First-principles data

| crystal | symmetry | system | measured | functional | remark | result |
|---|---|---|---|---|---|---|
| Mg6Se5Te | R3 | - | - | PET-OMAD-S (machine-learned potential) | - | shear modulus (Hill average) 12.03 GPa; Young's modulus (Hill average) 32.97 GPa; elastic constant C11 60.12 GPa; elastic constant C12 37.61 GPa; elastic constant C13 31.24 GPa; elastic constant C33 61.54 GPa |
| Mg5ZnO6 | Cmmm | at 7.5 GPa | - | optB88-vdW | - | hole mass (harmonic mean over directions) 0.828 m_e |
| Al5InGa2Sb2As6 | Pm | +2% uniaxial strain along [010] | - | PBE+rVV10L | - | hole mass (harmonic mean over directions) 0.309 m_e; energy relative to the unstrained cell 2.730 meV/atom; uniaxial stress, positive in tension 1.700 GPa |
| Fe2Ni3 | R-3m | +1.5% biaxial strain in the (0001) plane | - | EAM (force field) | - | volume 11.2 Å³/atom |
| InGaAlSb3 | P3m1 | - | - | GGA-PBEsol | doubtful | shear modulus (Hill average) 23.02 GPa; Young's modulus (Hill average) 59.64 GPa; elastic constant C11 80.25 GPa; elastic constant C12 38.11 GPa; elastic constant C13 26.40 GPa; elastic constant C33 95.15 GPa |
| SiGe5P8 | Cc | - | - | PET-OMat-S+D3(BJ) (machine-learned potential) | without LO-TO splitting | highest zone-center phonon 515 cm-1 |
| ThPtSn | F-43m | - | - | GGA-PBEsol | - | bulk modulus 120 GPa |
| YFe4Al8 | I4/mmm | - | - | r²SCAN | - | theoretical band gap 0.00 eV |
| Al2SnO5 | Cmcm | - | - | rigid-ion Morse (force field) | - | volume 10.8 Å³/atom |
| TaMo3S8 | Pmm2 | -2.4% uniaxial strain along [001] | - | GGA-PBE | - | theoretical band gap 0.00 eV |
| Zn3S2Se | C222 | +2.4% uniaxial strain along [010], other dimensions held | - | GGA-PBE | - | mean distance to the nearest neighbour 2.430 Å; shortest distance from S to its first shell of neighbours 2.407 Å; longest distance from S to its first shell of neighbours 2.441 Å |
| MgTiGeO5 | Amm2 | +1.5% biaxial strain in the (100) plane | - | PET-OMat-S (machine-learned potential) | - | volume 11.6 Å³/atom |
| CdIn2Se2Te2 | C2 | -1.5% uniaxial strain along [100] | - | SevenNet-l3i5 (machine-learned potential) | - | energy relative to the unstrained cell 1.058 meV/atom; uniaxial stress, positive in tension -0.676 GPa |
| HfSiO4 (hafnium(IV) silicate) | F-43m | on the lattice of GeSiO4 | - | GGA-PBEsol | - | mean distance to the nearest neighbour 1.571 Å; mean distance from the Hf site to its 4 nearest neighbours 1.805 Å |
| Mg3Al2N4 | C2/c | -1.2% uniaxial strain along [100] | unstrained Mg3Al2N4 (hexagonal): density = 3.05 g/cm³ | r²SCAN | - | lattice constant a 9.746 Å; lattice constant b 7.272 Å; lattice constant c 5.441 Å; density 3.150 g/cm³; mean distance to the nearest neighbour 1.973 Å; shortest distance from Mg to its first shell of neighbours 2.153 Å |
| NiPdSi2 | P21/m | - | - | SevenNet-0 (machine-learned potential) | - | shear modulus (Hill average) 35.81 GPa; Young's modulus (Hill average) 99.80 GPa |
| hcp Cu | P63/mmc | at 9 GPa | - | GGA-PBEsol | - | lowest optical phonon at the zone centre (negative if imaginary) 121.8 cm⁻¹ |
| Ga7As2Sb5 | R3m | on the lattice of In7As2Sb5 | - | GGA-PBE | - | theoretical band gap 0.00 eV |
| Ba3VRhO6 | C2/c | - | - | PBE+U | - | largest spin moment on one atom 1.860 μB |
| W2MoS5Se | Cm | - | - | MS2 | doubtful | electron effective mass 0.56 m_e |
| HgZnS2 | Cm | -1.5% uniaxial strain along [010] | - | r²SCAN | - | lattice constant a 14.83 Å; lattice constant b 3.908 Å; lattice constant c 9.669 Å; density 6.084 g/cm³; mean distance to the nearest neighbour 2.409 Å; shortest distance from Hg to its first shell of neighbours 2.511 Å |
| sudburyite (palladium monoantimonide) | - | started as P63/mmc | - | GGA-PBE | - | density of states within about 0.2 eV of the Fermi level 0.470 states/eV per atom; mean Fermi velocity 7.556 10⁵ m/s |
| MgSnO2 | Pmm2 | Pmm2 order with 75% unlike pairs | - | r2SCAN+D3(BJ) | - | energy relative to the Imma order 14.24 meV/atom |
| LaSc | P4/mmm | +2% biaxial strain in the (001) plane | - | PET-OMat-S (machine-learned potential) | - | lowest optical phonon at the zone centre (negative if imaginary) 150.5 cm⁻¹ |
| InVTe4 | P21/m | no spin | - | LDA (VWN) | doubtful: it includes the strain energy of another functional's geometry | energy relative to the ferromagnetic start 8.63 meV per V atom |
| InSc3N4 | Pmm2 | +3% biaxial strain in the (001) plane | - | HSE | - | theoretical smallest direct gap 2.356 eV |
| Ba2TiPbO6 | P4/mmm | at 8 GPa | - | GGA-PBEsol | - | lattice constant a 4.081 Å; lattice constant c 8.111 Å; density 7.692 g/cm³; mean distance to the nearest neighbour 2.149 Å; shortest distance from Pb to its first shell of neighbours 2.040 Å; longest distance from Pb to its first shell of neighbours 2.165 Å |
| ZrSi7C8 | P3m1 | - | - | GFN1-xTB (tight binding) | - | electron effective mass 4.36 m_e |
| Cd2SSe | Pmn21 | - | - | DFT-LDA | - | volume 25.9 Å³/atom |
| HfRuN2 | P-6m2 | - | - | PET-OMAD-S (machine-learned potential) | - | formation energy -0.34 eV/atom |
| TiTaNbC3 | P3m1 | - | - | vdW-DF | doubtful: it includes the strain energy of another functional's geometry | formation energy -0.82 eV/atom |
| γ-phosphorus(V) nitride | - | -3.6% biaxial strain in the (001) plane | P3N5 (amorphous): optical gap = 5.1 eV (film, approximate value) | GGA-PBE | - | theoretical band gap 2.55 eV |